Computed values

Calculations on the recoil ejection of MoCl2 from the surface of single layer of MoS$_{2}$, modified by S→Cl substitution at 2.9 per nm² (kick along the outward normal to the group MoCl2 as a whole with ligands that it shared with its neighbours, which has 4 Mo-S and 4 Cl-Mo bonds to the surface and whose Mo lies 1.90 Å below the highest atom, 1.40 nm² cell at 0 K, one trajectory after a recoil of 13.12 eV) with r²SCAN molecular dynamics yield a maximum attractive force on the departing MoCl$_{2}$ of 7.79 eV/Å, a Δz(MoCl$_{2}$) at peak force of 0.640 Å, an angle of departure from the surface normal as the recoiling MoCl$_{2}$ comes clear of 21 degrees, a lateral kinetic energy of MoCl$_{2}$ as it clears the surface of 0.09 eV, a ro-vibrational KE of MoCl$_{2}$ upon detachment from the surface of 0.37 eV and a lattice kinetic energy as the departing MoCl$_{2}$ clears the slab of 3.23 eV.